Computed values

Crystal  System  Functional  Remark  Nitrogen-carbon distance in the activated complex (bond being broken) [Å]  Magnitude of the imaginary vibrational wavenumber at the saddle point, slab kept rigid [cm^-1]  net Bader charge of the adsorbate at the transition state [e]  Zero-point vibrational energy correction to the forward reaction barrier [eV]
CH3C(CH3)(O)NC(CH3)N* → CH3C(CH3)O* + CH3C(N)N* on Cu(111)  -  rev-vdW-DF2  -  2.28  138  -1.39  -0.08
the reaction CNC(CH2)NC* → CH2CNC* + CN* on Ru(0001) precovered with 7.9 CH per nm²  1.02 nm² cell  rev-vdW-DF2  the layer has a lower arrangement that the search missed; counts from the reactant's rearranged layer  2.13  176  -1.32  -0.09
the reaction CH2NC* → CH2* + CN* on Mo(110)  -  rev-vdW-DF2  -  1.78  481  -1.51  -0.10
the reaction CH3C(C)NC* → CH3CC* + CN* on Al/Co-terminated CoAl(110)  -  rev-vdW-DF2  -  1.89  403  -1.63  -0.04
the reaction NCCN* → CCN* + N* on Rh(111)  -  rev-vdW-DF2  -  1.77  420  -0.90  -0.06
CHNCH(ads) → HCN(ads) + CH(ads) on CoSi2(111) with Si termination  -  rev-vdW-DF2  -  2.08  252  -2.40  -0.08
CH3NC(CH3)(O)NCH3* → CH3NC(CH3)O* + CH3N* on Ir(111)  -  rev-vdW-DF2  -  1.95  363  -0.65  -0.05
breakdown of CH3NCH already adsorbed on Si/Ti-terminated Ti5Si3(0001) into CH3* and HCN*  -  rev-vdW-DF2  the program warned about an electronic state  2.07  486  -1.73  -0.14
CH2CNC* → CH2C* + CN* on Co(0001)  -  rev-vdW-DF2  -  1.78  400  -1.02  -0.05
the reaction CH2NC* → CH2* + CN* on Ni/Si-terminated NiSi(111)  -  rev-vdW-DF2  the surface itself rearranges  2.46  229  -2.15  -0.12